{"compound": "ordered Hf0.5Zr0.5O2", "space_group": "Pc", "system": "Si_Hf–O_i pair, polar orthorhombic phase, Hf and Zr in alternate (001) planes, charge +1, spin 1/2, about C1 symmetry, nucleus: O with 1 O at 1.31 Å and 1 Si at 1.83 Å, part of the defect and with the most spin", "method": "PBEsol on HSE06 geometries", "remark": "this charge is never the stable one", "isotropic ¹⁷O hyperfine constant A_iso [MHz]": -25.1, "anisotropic part b of the ¹⁷O hyperfine interaction (A∥ = a_iso + 2b) [MHz]": -82.0, "¹⁷O quadrupole coupling constant [MHz]": 11.2, "∫(ρ↑ − ρ↓) dV over the atom's Voronoi cell [electrons]": 0.465}
{"compound": "monoclinic HfO2", "space_group": "P2_1/c", "system": "Sr_Hf–Zr_Hf pair, charge -1, spin 1/2, about C1 symmetry, nucleus: O with 2 Hf at 2.03 to 2.10 Å, 1 O at 2.09 Å and 1 Sr at 2.37 Å, with the most spin", "method": "HSE06", "isotropic ¹⁷O hyperfine constant A_iso [MHz]": -53.4, "anisotropic part b of the ¹⁷O hyperfine interaction (A∥ = a_iso + 2b) [MHz]": -91.9, "¹⁷O quadrupole coupling constant [MHz]": -9.31, "quadrupolar asymmetry parameter ηQ": 0.29, "∫(ρ↑ − ρ↓) dV over the atom's Voronoi cell [electrons]": 0.565, "PAW-sphere s spin population of the atom [electrons]": 0.010}